DFT results

formula  space group  method  result
orthorhombic AlTl2F5  #63  DFT (r2SCAN)  m_e*[010] 0.65 m_e; electron effective mass m_e* along the a direction 0.65 m_e; electron effective mass m_e* along the c direction 1.1 m_e
orthorhombic PbTl4I6  #55  r²SCAN+rVV10  electron effective mass m_e* along the c direction 0.30 m_e; electron effective mass m_e* along the a direction 0.35 m_e; m_e*[010] 0.54 m_e
KMgCoH6  P312  DFT (r2SCAN)  electron mass m* in the basal (ab) plane 1.8 m_e; electron effective mass m_e* along the c direction 1.0 m_e
KBaAuS2  P2/c  r²SCAN+rVV10  electron effective mass along [101] 0.34 m_e; m_e*[010] 0.65 m_e; electron effective mass at 8° from [10−1] 1.4 m_e
monoclinic MnSn3P4O16  #6  r²SCAN+U  m_e*[010] 0.49 m_e; CB effective mass m_e* at 25° from the a* direction 1.6 m_e; electron effective mass along [101] 1.9 m_e
monoclinic Al3EuCaO7  #4  DFT (r2SCAN)  m_e*[010] 9.1 m_e
tetragonal ReK2CsO4  #82  DFT (r2SCAN)  electron mass m* in the basal (ab) plane 2.8 m_e
orthorhombic SnSrTeSe  #25  r²SCAN+rVV10  electron effective mass m_e* along the c direction 0.23 m_e; m_e*[010] 0.34 m_e; electron effective mass m_e* along the a direction 0.44 m_e